| Crystal | Symmetry | Theory | Formation energy [eV per atom] |
|---|---|---|---|
| LaAcTh4 | P-3m1 | r2SCAN+rVV10 | 0.04 |
| Rb2Yb5Si12 | Immm | r2SCAN+rVV10 | -0.44 |
| RbPd2P2 | P4/mmm | r2SCAN | -0.49 |
| KAsO2 | Pbcm | r2SCAN+rVV10 | -1.71 |
| Na2SrGeO4 | P-421c | r2SCAN | -2.22 |
| Ti3Nb2Sn3 | P63/mcm | r2SCAN | -0.28 |
| Hf2Au | I4/mmm | r2SCAN | -0.46 |
| TlAlS2 | C2/c | r2SCAN | -1.03 |